[PBEsol] In2Al5AsSb6 in P1: theoretical widest gap near the Fermi level = 0.587 eV, theoretical gap between filled and empty levels = 0.587 eV
[WC] Ge2SbBiTe5 in P3m1, As_Te (next to 3 Bi), with 20% arsenic: theoretical gap between filled and empty levels = 0.000 eV